Calculated properties

hybrid DFT (HSE06) run on beta-Si3N4, substitutional Ge on the Si site adjacent to substitutional C on the Si site, net spin 1 μB at charge +1 and 0 μB at charge 0, in a metastable form at charge 0 (remark: from an extrapolated curve; such values missed their lab check) finished: Franck–Condon energy EFC in final charge state +1, from the ground-state geometry of initial charge state 0 = 1.40 eV